Calculated properties

Ti₆SnSb₂, (10-10) slab, about 12 Å thick, orientation given in the ordered crystal's axes, with hafnium in place of the outermost titanium | r²SCAN (remark: doubtful: the cells may be in different spin or electronic states, so their differences needn't come from the stated change) | work function φ: 3.69 eV
Pd5Au2Zn2 in C2/m, (010) surface, 7.9 Å film | HSE06 | work function φ: 4.88 eV